At the r2SCAN ΔSCF level, a Ga atom (neighbours O at 1.81, 1.81, 1.83 and 1.85 Å; nearest metal Ga at 2.83 Å) in a-InGaZnO (In:Ga:Zn = 1:4:1) (defect-free, melt-quenched sample 8) (remark: not checked against measurements; a learned potential made the glass) shows a ΔE_B(Ga 2p) with respect to the pristine-film Ga average of 0.08 eV.
At the HSE06 ΔSCF on r2SCAN geometries level, a Ga atom (with a share of the trapped electrons; neighbours O at 1.94, 1.94 and 1.96 Å; nearest metal Zn at 2.41 Å; 3.87 Å from the defect) at interstitial H (charge -1; as a hydroxyl; nearest metals Zn at 2.4 Å, Ga at 2.5 Å, Ga at 2.6 Å, Zn at 2.6 Å and Ga at 2.9 Å) in amorphous Ga-Zn mixed oxide with a molar Ga-to-Zn ratio of 1:1 (remark: not checked against measurements; a learned potential made the glass; metals trap two of the electrons; without the cell's charged background, about 0.2 eV higher per unit of positive charge) shows a ΔE_B(Ga 2p) with respect to the pristine-film Ga average of -0.38 eV.
According to HSE06 ΔSCF on r2SCAN geometries, a Ga atom (neighbours O at 1.80, 1.89 and 1.92 Å; H at 1.59 and 2.01 Å; nearest metal Ga at 2.91 Å; 1.59 Å from the defect) at an O vacancy holding two H (charge 0; as two H on metals; the missing O was bonded to 2 In and 1 Ga; nearest metals Ga at 1.8 Å, In at 2.1 Å, In at 2.5 Å, Ga at 3.0 Å and Zn at 3.0 Å) in amorphous In-Ga-Zn oxide (In:Ga:Zn = 2:3:1) (remark: not checked against measurements; a learned potential made the glass) has a ΔE_B(Ga 2p) with respect to the pristine-film Ga average of 0.10 eV.
According to LAK ΔSCF on r2SCAN geometries, a Ga atom (neighbours O at 1.82, 1.83 and 1.86 Å; H at 1.60 Å; nearest metal Ga at 3.13 Å; 1.6 Å from the defect) at an O vacancy with one H 2.1 Å away (charge -1; as H on metal; the missing O was bonded to 3 Ga; the metals nearest to the vacant site are Ga at 1.7 Å, In at 1.7 Å, Ga at 2.7 Å, Ga at 3.3 Å and Ga at 3.4 Å) in amorphous In-Ga mixed oxide with a molar In-to-Ga ratio of 1:1 (remark: not checked against measurements; a learned potential made the glass; metals trap two of the electrons, and in HSE06 such forms are almost never as stable as charge +1; includes a lasting rearrangement of the glass; without the cell's charged background, about 0.2 eV higher per unit of positive charge) has a ΔE_B(Ga 2p) with respect to the pristine-film Ga average of -0.33 eV.
According to HSE06 ΔSCF on r2SCAN geometries, a Ga atom (with a share of the trapped electrons; neighbours O at 1.92, 2.03, 2.10 and 2.14 Å; nearest metal Ga at 2.52 Å; 2.58 Å from the defect) at an O vacancy holding one H (charge -1; as H on metal; the missing O was bonded to 3 Ga; nearest metals Ga at 2.0 Å, Ga at 2.0 Å, Ga at 2.6 Å, Ga at 2.7 Å and Ga at 3.0 Å) in non-crystalline Ga2O3 (remark: not checked against measurements; a learned potential made the glass; metals trap two of the electrons; without the cell's charged background, about 0.2 eV higher per unit of positive charge) has a ΔE_B(Ga 2p) with respect to the pristine-film Ga average of -0.35 eV.
According to HSE06 ΔSCF on r2SCAN geometries, a Ga atom (with a share of the trapped electrons; neighbours O at 1.84, 1.91 and 1.97 Å; nearest metal Ga at 2.43 Å; 1.39 Å from the defect) at an O vacancy with one H 2.9 Å away (charge -1; as H on metal; the missing O was bonded to 4 Ga; the metals nearest to the vacant site are Ga at 1.4 Å, Ga at 1.5 Å, Ga at 2.4 Å, Ga at 3.5 Å and Ga at 3.8 Å) in amorphous In-Ga mixed oxide with a molar In-to-Ga ratio of 1:5 (remark: not checked against measurements; a learned potential made the glass; metals trap two of the electrons, and in HSE06 such forms are almost never as stable as charge +1; without the cell's charged background, about 0.2 eV higher per unit of positive charge) has a ΔE_B(Ga 2p) with respect to the pristine-film Ga average of -0.72 eV.
According to LAK ΔSCF on r2SCAN geometries, a Ga atom (with a share of the trapped electrons; neighbours O at 1.83, 1.90 and 1.95 Å; nearest metal Ga at 2.43 Å; 3.82 Å from the defect) at interstitial H (charge -1; as a hydroxyl; nearest metals Ga at 2.4 Å, Ga at 2.5 Å, Ga at 2.8 Å, Ga at 3.0 Å and Ga at 3.2 Å) in amorphous Ga-Zn mixed oxide with a molar Ga-to-Zn ratio of 5:1 (remark: not checked against measurements; a learned potential made the glass; metals trap two of the electrons; includes a lasting rearrangement of the glass; without the cell's charged background, about 0.2 eV higher per unit of positive charge) has a ΔE_B(Ga 2p) with respect to the pristine-film Ga average of -1.07 eV.
At the LAK ΔSCF on r2SCAN geometries level, a Ga atom (with a share of the trapped electrons; neighbours O at 1.90, 1.97 and 2.02 Å; nearest metal In at 3.17 Å; 1.74 Å from the defect) at an O vacancy (charge 0; the missing O was bonded to 1 In and 2 Ga; nearest metals Ga at 1.7 Å, Ga at 2.0 Å, In at 2.4 Å, In at 2.9 Å and Ga at 3.7 Å) in amorphous In-Ga mixed oxide with a molar In-to-Ga ratio of 2:1 (remark: not checked against measurements; a learned potential made the glass; it may ionize in a larger cell) shows a ΔE_B(Ga 2p) with respect to the pristine-film Ga average of -0.89 eV.